First-principles data

## adsorbed H$_{2}$O on the rhodium (111) surface already bearing 1.9 methylcyclopentadienyl groups per square nanometer, slab area 1.57 × 10⁻¹⁴ cm² per cell
r2SCAN+rVV10//rev-vdW-DF2 results
remark: the same calculation in rev-vdW-DF2 missed its lab check on clean surfaces; the slab's lower magnetic state isn't used
chemisorption or physisorption energy (negative if bound): -0.48 eV

## Si$_{2}$Cl$_{6}$ adsorbed on a silicon-terminated CoSi$_{2}$(111) slab precovered with 8.1 chlorine atoms per nm², slab area 1.12 × 10⁻¹⁴ cm² per cell
optB88-vdW//rev-vdW-DF2 results
remark: the same calculation in rev-vdW-DF2 missed its lab check on clean surfaces; the surface itself rearranges
chemisorption or physisorption energy (negative if bound): -0.51 eV
ΔΔE_ads vs. clean surface (positive = weaker binding): 0.14 eV

## Hf(NMe2)4 adsorbed on diamond(111), with one H on each top C atom, associative (non-dissociative) adsorption at 1.14 nm⁻²
r2SCAN+rVV10 results
remark: not checked against measurements
E$_{slab}$+ads − E$_{slab}$ − E$_{ads}$,free: -0.74 eV

## MoO$_{2}$Cl$_{2}$ adsorbed on OH-terminated Si(111), with one OH on each top Si atom, associative (non-dissociative) adsorption at 0.87 nm⁻²
rev-vdW-DF2//r2SCAN+rVV10 results
remark: not checked against measurements; the gap nearly closes, so it's sensitive to the cell and method; an idealized termination; at best metastable, as a reacted form is lower in r2SCAN+rVV10
E$_{slab}$+ads − E$_{slab}$ − E$_{ads}$,free: -0.84 eV

## RuF5 adsorbed on Ru(0001) precovered with 13.8 Al per nm², 1.02 nm² cell
rev-vdW-DF2 results
remark: this method missed its lab check on clean surfaces; an adsorbed state may be short-lived; it may split as it lands
chemisorption or physisorption energy (negative if bound): -6.79 eV
ΔΔE_ads vs. clean surface (positive = weaker binding): -2.36 eV

## SiH$_{3}$CH$_{3}$ on Si-terminated tetragonal MoSi$_{2}$(112) with 2.4 (CH$_{3}$)$_{3}$CN nm⁻² preadsorbed, slab area 1.65 × 10⁻¹⁴ cm² per cell
optB88-vdW//rev-vdW-DF2 results
remark: the same calculation in rev-vdW-DF2 missed its lab check on clean surfaces
chemisorption or physisorption energy (negative if bound): -0.41 eV

## O$_{2}$ on Al/Ru-terminated RuAl(110)
RPBE//rev-vdW-DF2 results
remark: the same calculation in rev-vdW-DF2 missed its lab check; some starts fell apart, so it may be short-lived
chemisorption or physisorption energy (negative if bound): -1.57 eV
formation energy w.r.t. H$_{2}$O(g) + H$_{2}$(g): 3.15 eV

## Cl adatom on F-precovered, Si-terminated Mo$_{3}$Si(110) (17.7 F/nm²), slab area 1.35 × 10⁻¹⁴ cm² per cell
optB88-vdW//rev-vdW-DF2 results
remark: the same calculation in rev-vdW-DF2 missed its lab check on clean surfaces; the surface itself rearranges; the layer rearranges into a higher form than its reference, and a lower one may exist
chemisorption or physisorption energy (negative if bound): -2.44 eV
ΔΔE_ads vs. clean surface (positive = weaker binding): 0.87 eV

## acetic acid adsorbed on bare amorphous Al2O3, associative (non-dissociative) adsorption at 0.90 nm⁻²
HSE06-D3//r2SCAN+rVV10 results
remark: not checked against measurements; one small patch, and a learned potential made the glass; at best metastable, as a reacted form is lower in r2SCAN+rVV10
E$_{slab}$+ads − E$_{slab}$ − E$_{ads}$,free: -1.87 eV

## adsorbed H$_{2}$ on Ir(111) with preadsorbed N at 5.8 atoms/nm², slab area 1.03 × 10⁻¹⁴ cm² per cell
rev-vdW-DF2 results
remark: this method missed its lab check on clean surfaces; a stray imaginary mode, so a lower structure may lie near
chemisorption or physisorption energy (negative if bound): -0.07 eV
ΔΔE_ads vs. clean surface (positive = weaker binding): -0.03 eV

## SiH$_{3}$Cl/TaSi$_{2}$(10-12) (Si-terminated, Si precoverage 11.8 nm⁻²), slab area 1.53 × 10⁻¹⁴ cm² per cell
optB88-vdW//rev-vdW-DF2 results
remark: the same calculation in rev-vdW-DF2 missed its lab check on clean surfaces
chemisorption or physisorption energy (negative if bound): -0.50 eV

## CoH(PF$_{3}$)$_{4}$(ads) on (Co,Si)-terminated CoSi(100) with I preadsorbed at 3.8 nm⁻², slab area 1.56 × 10⁻¹⁴ cm² per cell
optB88-vdW//rev-vdW-DF2 results
remark: the same calculation in rev-vdW-DF2 missed its lab check on clean surfaces; the search may have missed a lower arrangement of the layer
chemisorption or physisorption energy (negative if bound): -0.99 eV
ΔΔE_ads vs. clean surface (positive = weaker binding): -0.05 eV

## HCHO adsorbed on Mo(110) precovered with 1.1 PhMe per nm², 1.75 nm² cell
rev-vdW-DF2 results
remark: this method missed its lab check on clean surfaces
chemisorption or physisorption energy (negative if bound): -2.40 eV

## SiCl$_{4}$/NiSi$_{2}$(111) (Si-terminated, Si precoverage 15.6 nm⁻²), slab area 1.15 × 10⁻¹⁴ cm² per cell
rev-vdW-DF2 results
remark: this method missed its lab check on clean surfaces
chemisorption or physisorption energy (negative if bound): -0.36 eV
ΔΔE_ads vs. clean surface (positive = weaker binding): 0.05 eV

## Al(C2H5)2(hfac) adsorbed on Al/Cu-terminated θ-CuAl2(101), hfac: hexafluoroacetylacetonate
RPBE//rev-vdW-DF2 results
remark: the same calculation in rev-vdW-DF2 missed its lab check
chemisorption or physisorption energy (negative if bound): 0.33 eV
E$_{form}$ (ref. Al(s), CH$_{4}$(g), H$_{2}$O(g), HF(g), H$_{2}$(g)): 13.31 eV

## (EtCp)2Ru on the bare (111) face of Al, associative (non-dissociative) adsorption at 0.91 nm⁻²
r2SCAN+rVV10 results
remark: this method missed its lab check
E$_{slab}$+ads − E$_{slab}$ − E$_{ads}$,free: -0.72 eV

## H$_{2}$ adsorbed on Si-terminated PtSi(011) (axes b < a < c) precovered with 11.4 F per nm², slab area 1.58 × 10⁻¹⁴ cm² per cell
optB88-vdW//rev-vdW-DF2 results
remark: the same calculation in rev-vdW-DF2 missed its lab check on clean surfaces; the surface itself rearranges; the layer rearranges into a lower form than its reference; an adsorbed state may be short-lived; the search may have missed a lower arrangement of the layer; may include a further rebuilding of the surface; the layer is metastable
chemisorption or physisorption energy (negative if bound): -0.09 eV
ΔΔE_ads vs. clean surface (positive = weaker binding): -0.02 eV

## AlH2(EtCp) adsorbed on Al-terminated Ni2Al3(10-11)
optB88-vdW//rev-vdW-DF2 results
remark: the same calculation in rev-vdW-DF2 missed its lab check; an adsorbate's ring lies on the surface, and has nearly left its metal
chemisorption or physisorption energy (negative if bound): -2.46 eV
formation energy relative to Al(s), CH$_{4}$(g) and H$_{2}$(g): 5.08 eV

## SiH(NMe2)3 adsorbed on Si0.5Ge0.5(100), with OH on each dimer's Si and H on its Ge, on alternate sides of the row, coverage 0.82 per nm², intact
RPBE-D3//r2SCAN+rVV10 results
remark: not checked against measurements; one random arrangement of the alloy
E$_{slab}$+ads − E$_{slab}$ − E$_{ads}$,free: -0.74 eV

## Si$_{3}$H$_{8}$* on CsCl-structured RuSi(110), Ru/Si-terminated, precovered with 7.2 Cl nm⁻², slab area 0.97 × 10⁻¹⁴ cm² per cell
optB88-vdW//rev-vdW-DF2 results
remark: the same calculation in rev-vdW-DF2 missed its lab check on clean surfaces; the surface itself rearranges; the layer rearranges into a higher form than its reference, and a lower one may exist; it may split as it lands
chemisorption or physisorption energy (negative if bound): -2.12 eV

## N$_{2}$ adsorbed on the clean β-Si$_{3}$N$_{4}$(0001) surface, associative (non-dissociative) adsorption at 0.67 nm⁻²
ωB97M-V//r2SCAN+rVV10 results
remark: not checked against measurements; the surface is metastable, as it has a lower form
E$_{slab}$+ads − E$_{slab}$ − E$_{ads}$,free: -0.54 eV

## SiMe3(NHSiMe3) adsorbed on hydroxylated monoclinic HfO2(-111), with 2.3 terminal OH, 2.3 bridging OH and 2.3 H2O per nm², associative (non-dissociative) adsorption at 0.76 nm⁻²
ωB97M-V//r2SCAN+rVV10 results
remark: not checked against measurements
E$_{slab}$+ads − E$_{slab}$ − E$_{ads}$,free: -1.03 eV

## Al(CH$_{3}$)$_{2}$Cl on Al-terminated Al$_{3}$Ti(110) with 3.6 preadsorbed CH$_{3}$CH(CH$_{3}$)O per nm², slab area 1.4 × 10⁻¹⁴ cm² per cell
rev-vdW-DF2 results
remark: this method missed its lab check on clean surfaces; the layer rearranges into a higher form than its reference, and a lower one may exist; an adsorbed state may be short-lived
chemisorption or physisorption energy (negative if bound): -0.94 eV

## WCl$_{5}$ adsorbate on a clean GaN(10-10) substrate, associative (non-dissociative) adsorption at 1.01 nm⁻²
RPBE-D3//r2SCAN+rVV10 results
remark: not checked against measurements; at best metastable, as a reacted form is lower in r2SCAN+rVV10
E$_{slab}$+ads − E$_{slab}$ − E$_{ads}$,free: -3.78 eV

## CH$_{4}$ on Ni-terminated δ-Ni$_{2}$Si(100) (b < a < c setting) with 7.6 CH$_{3}$ nm⁻² preadsorbed, slab area 1.05 × 10⁻¹⁴ cm² per cell
rev-vdW-DF2 results
remark: this method missed its lab check on clean surfaces; the search may have missed a lower arrangement of the layer
chemisorption or physisorption energy (negative if bound): -0.13 eV
ΔΔE_ads vs. clean surface (positive = weaker binding): 0.13 eV

## CH$_{3}$C(CH$_{3}$)O(ads) on Pt(111)
optB88-vdW//rev-vdW-DF2 results
remark: the same calculation in rev-vdW-DF2 missed its lab check
chemisorption or physisorption energy (negative if bound): -0.72 eV
ΔE$_{form}$ with CH$_{4}$, H$_{2}$O and H$_{2}$ gases as the energy reference: 2.09 eV

## otherwise bare GaP(110) surface with adsorbed acetylacetone enol, associative (non-dissociative) adsorption at 0.80 nm⁻²
rev-vdW-DF2//r2SCAN+rVV10 results
remark: the same calculation in r2SCAN+rVV10 missed its lab check
E$_{slab}$+ads − E$_{slab}$ − E$_{ads}$,free: -0.94 eV

## ZrCl4 adsorbed on Co(0001), with a full layer of H in fcc hollows, coverage 1.19 per nm², intact
r2SCAN+rVV10 results
remark: not checked against measurements
E$_{slab}$+ads − E$_{slab}$ − E$_{ads}$,free: -0.49 eV

## CF$_{2}$ on 1 ML Cl-capped Ge(111) (one Cl atop each top Ge), associative (non-dissociative) adsorption at 0.80 nm⁻²
RPBE-D3//r2SCAN+rVV10 results
remark: not checked against measurements; at best metastable, as a reacted form is lower in r2SCAN+rVV10
E$_{slab}$+ads − E$_{slab}$ − E$_{ads}$,free: -0.09 eV

## O2 adsorbed on α-cristobalite SiO2(101) with 4.9 NH2 per nm², coverage 0.61 per nm², intact
ωB97M-V//r2SCAN+rVV10 results
remark: not checked against measurements; the surface is metastable, as it has a lower form
E$_{slab}$+ads − E$_{slab}$ − E$_{ads}$,free: -0.15 eV

## MgCp2 adsorbed on a free monolayer of h-BN, associative (non-dissociative) adsorption at 0.74 nm⁻²
ωB97M-V//r2SCAN+rVV10 results
remark: not checked against measurements
E$_{slab}$+ads − E$_{slab}$ − E$_{ads}$,free: -0.53 eV

## HBr adsorbed on fluorinated anatase TiO$_{2}$(001) with 4.7 terminal F per nm², associative (non-dissociative) adsorption at 0.78 nm⁻²
r2SCAN+rVV10 results
remark: not checked against measurements; the real surface's reconstruction is left out
E$_{slab}$+ads − E$_{slab}$ − E$_{ads}$,free: -0.46 eV